{"compound": "Ca4As2S", "space_group": "I-42d, #122", "method": "GW (G0W0 from r²SCAN)", "calculated Eg [eV]": 2.96}
{"compound": "PdLu2BaO5", "space_group": "P4/mbm, #127", "method": "hybrid DFT (HSE06)", "calculated Eg [eV]": 3.70}